| compound | space group | case | theory | result |
|---|---|---|---|---|
| Cd4Zn2Se5Te | Cm | - | DFT (PBEsol) | volume 27.2 Å^3/atom |
| α-AuTi | - | cadmium-for-gold substitution (Cd$_{Au}$), 1 of 16 replaced | DFT (r2SCAN) | DOS within ~0.4 eV of E$_F$ 0.527 states/eV per atom |